PBEsol on r2SCAN geometries gives Li_W in a-Ru46W28N26 (site average) (remark: not checked against measurements; a learned potential made the glass; only 2 sites gave a value) a substitution energy (against bulk Li and bulk W) of 0.59 eV.

RPBE on r2SCAN geometries predicts that Pd_W in a-W50Si20N30 (site average) (remark: not checked against measurements; a learned potential made the glass) has a substitution energy (against bulk Pd and bulk W) of 0.49 eV.

r2SCAN+rVV10 on rescaled rev-vdW-DF2 geometries predicts that Ni_Ta in ε-TaN(10-11) (N termination, site depth 0.9 Å) (remark: the same calculation in rev-vdW-DF2 missed its lab check on pure metals; a host atom moved far off its site) has a substitution energy (Ni taken from ferromagnetic solid Ni, Ta returned to solid Ta) of 2.29 eV and a segregation energy (from the like site 3.3 Å deep, negative if this site is favored) of -1.11 eV.

r2SCAN+rVV10 on rescaled rev-vdW-DF2 geometries gives Co/Si-terminated CoSi(100) with one Co atom 0.1 Å below the surface replaced by Sc (optimized geometry has Sc off its nominal site) (remark: the same calculation in rev-vdW-DF2 missed its lab check on pure metals; the slab may have a lower magnetic state; the clean slab may be magnetic) a substitution energy (Sc taken from solid Sc, Co returned to ferromagnetic solid Co) of -0.61 eV.

BEEF-vdW on rescaled rev-vdW-DF2 geometries gives substitutional Ni at the Ti site 0.6 Å below the Si/Ti-terminated C54-TiSi2(131) surface (indices refer to a cell with a < b < c) (remark: the same calculation in rev-vdW-DF2 missed its lab check on pure metals) a substitution energy (Ni taken from ferromagnetic solid Ni, Ti returned to solid Ti) of 0.82 eV and a segregation energy (from the like site 4.6 Å deep, negative if this site is favored) of -0.87 eV.

BEEF-vdW on rescaled rev-vdW-DF2 geometries predicts that one Cu atom in Ru(10-11) (substitutional site, top surface layer) (remark: the same calculation in rev-vdW-DF2 missed its lab check on pure metals) has a substitution energy (Cu taken from solid Cu, Ru returned to solid Ru) of -0.17 eV and a segregation energy (from the like site 4.4 Å deep, negative if this site is favored) of -1.02 eV.

PBEsol on r2SCAN geometries gives Ge_Ti in a-Ti42Si8N50 (site average) (remark: not checked against measurements; a learned potential made the glass) a substitution energy (against bulk Ge and bulk Ti) of 3.74 eV.

BEEF-vdW on rescaled rev-vdW-DF2 geometries gives Mg in place of one Ti atom 3.8 Å below the Si/Ti-terminated Ti5Si3(0001) surface (remark: the same calculation in rev-vdW-DF2 missed its lab check on pure metals) a substitution energy (Mg taken from solid Mg, Ti returned to solid Ti) of 1.64 eV.

rev-vdW-DF2 gives Ir in place of one Mo atom in the top plane of the stepped Mo(321) surface (remark: this method missed its lab check on pure metals) a substitution energy (Ir taken from solid Ir, Mo returned to solid Mo) of -0.69 eV and a segregation energy (from the like site 4.0 Å deep, negative if this site is favored) of -0.92 eV.

r2SCAN meta-GGA predicts that Na_Ni in a-Ni50Zr50 (site average) (remark: not checked against measurements; a learned potential made the glass; only 2 sites gave a value) has a substitution energy (against bulk Na and bulk Ni) of 3.33 eV.

rev-vdW-DF2 predicts that Ir in place of one Al atom in the top plane of the Al/Ir-terminated IrAl(110) surface (remark: this method missed its lab check on pure metals) has a substitution energy (Ir taken from solid Ir, Al returned to solid Al) of 3.03 eV and a segregation energy (from the like site 4.4 Å deep, negative if this site is favored) of -0.98 eV.

BEEF-vdW on rescaled rev-vdW-DF2 geometries gives a ferromagnetic Co(0001) slab with one Ir-for-Co substitution 4.0 Å below the surface (remark: the same calculation in rev-vdW-DF2 missed its lab check on pure metals) a substitution energy (Ir taken from solid Ir, Co returned to ferromagnetic solid Co) of 0.13 eV.

RPBE on rescaled rev-vdW-DF2 geometries gives Zr_Cu in Cu(100) (site depth 5.4 Å) (remark: the same calculation in rev-vdW-DF2 missed its lab check on pure metals) a substitution energy (Zr taken from solid Zr, Cu returned to solid Cu) of 0.29 eV.

r2SCAN meta-GGA gives Ga_Pd in a-Pd80Si20 (site average) (remark: not checked against measurements; a learned potential made the glass) a substitution energy (against bulk Ga and bulk Pd) of -0.26 eV.

PBEsol on r2SCAN geometries predicts that La_W in a-Ta40W35Si25 (site average) (remark: not checked against measurements; a learned potential made the glass; only 2 sites gave a value) has a substitution energy (against bulk La and bulk W) of 2.53 eV.

RPBE on rescaled rev-vdW-DF2 geometries predicts that one Ir atom in Rh(100) (substitutional site, top surface layer) (remark: the same calculation in rev-vdW-DF2 missed its lab check on pure metals) has a substitution energy (Ir taken from solid Ir, Rh returned to solid Rh) of 0.21 eV and a segregation energy (from the like site 3.7 Å deep, negative if this site is favored) of 0.26 eV.

PBEsol on r2SCAN geometries predicts that Ta on W's site in amorphous Ni55W45 (mean over sites) (remark: not checked against measurements; a learned potential made the glass; only 1 site gave a value) has a substitution energy (against bulk Ta and bulk W) of -0.56 eV.

r2SCAN+rVV10 on rescaled rev-vdW-DF2 geometries gives Pd in place of one Si atom 3.3 Å below the Ni/Si-terminated NiSi(010) surface (axes b < a < c) (remark: the same calculation in rev-vdW-DF2 missed its lab check on pure metals) a substitution energy (Pd taken from solid Pd, Si returned to solid Si) of 1.04 eV and a segregation energy (from the like site 5.0 Å deep, negative if this site is favored) of -0.53 eV.

RPBE on rescaled rev-vdW-DF2 geometries predicts that Sc-terminated ScSi(010) with one Si atom 0.4 Å below the surface replaced by Ta (lattice constants c < a < b) (remark: the same calculation in rev-vdW-DF2 missed its lab check on pure metals) has a substitution energy (Ta taken from solid Ta, Si returned to solid Si) of 3.53 eV.

RPBE on rescaled rev-vdW-DF2 geometries predicts that S in place of one Si atom 2.3 Å below the Mo/Si-terminated tetragonal MoSi2(110) surface (remark: the same calculation in rev-vdW-DF2 missed its lab check on pure metals) has a substitution energy (S taken from gaseous H2S minus H2, Si returned to solid Si) of 1.49 eV and a segregation energy (from the like site 4.5 Å deep, negative if this site is favored) of -0.22 eV.

BEEF-vdW on rescaled rev-vdW-DF2 geometries gives a ferromagnetic Ni(111) slab with one Sc-for-Ni substitution 4.0 Å below the surface (remark: the same calculation in rev-vdW-DF2 missed its lab check on pure metals) a substitution energy (Sc taken from solid Sc, Ni returned to ferromagnetic solid Ni) of -1.02 eV.

BEEF-vdW on rescaled rev-vdW-DF2 geometries predicts that Si-terminated ZrSi2(021) with one Zr atom 4.3 Å below the surface replaced by Ir (lattice constants c < a < b) (remark: the same calculation in rev-vdW-DF2 missed its lab check on pure metals) has a substitution energy (Ir taken from solid Ir, Zr returned to solid Zr) of 2.86 eV and a segregation energy (from the like site 4.6 Å deep, negative if this site is favored) of 0.14 eV.

BEEF-vdW on rescaled rev-vdW-DF2 geometries predicts that Si/Ti-terminated TiSi(210) with one Si atom 3.4 Å below the surface replaced by Mg (cell axes ordered b < c < a) (remark: the same calculation in rev-vdW-DF2 missed its lab check on pure metals) has a substitution energy (Mg taken from solid Mg, Si returned to solid Si) of 2.84 eV and a segregation energy (from the like site 5.0 Å deep, negative if this site is favored) of 0.17 eV.

RPBE on r2SCAN geometries predicts that Zr_Ru in a-Ru70Ta30 (site average) (remark: not checked against measurements; a learned potential made the glass) has a substitution energy (against bulk Zr and bulk Ru) of 0.08 eV.